Computed values

Q: What does HSE06 give for Ni replacing Al (Ni$_{Al}$) in aluminium nitride (AlN) (charge -2, spin 1/2, about Cs symmetry, nucleus: Al with 4 N at 1.88 to 1.89 Å, 5.06 Å from the atom with the most spin)?
A: The quadrupole coupling constant C$_{Q}$(²⁷Al) is -0.51 MHz, the site spin magnetisation (Voronoi-cell integration) is 0.001 electrons and the p-orbital spin population in the atom's PAW sphere is 0.001 electrons.

Q: What does r2SCAN on HSE06 geometries give for the complex formed by Ga replacing Al and Mg replacing Al (Ga$_{Al}$–Mg$_{Al}$) in theta-aluminum(III) oxide [C2/m, #12] (charge 0, spin 1/2, on the Al site with 4 O at a mean 1.77 Å and the Al site with 6 O at a mean 1.93 Å, about C1 symmetry, nucleus: Al with 6 O at 1.87 to 1.97 Å, 1.97 Å from the atom with the most spin) (remark: HSE06, which gave the structure, may spread the hole too far)?
A: The quadrupole coupling constant C$_{Q}$(²⁷Al) is 4.02 MHz and the site spin magnetisation (Voronoi-cell integration) is -0.006 electrons.